## Co$_3$IrRu$_2$Ta$_2$ in C2/m, #12
GGA-PBEsol results
compression modulus: 294 GPa

## FeGeMn$_2$ in F$\bar{4}$3m, #216
HSE03 results
remark: doubtful
lowest optical-branch frequency at the BZ center (negative for an imaginary mode): 138.1 1/cm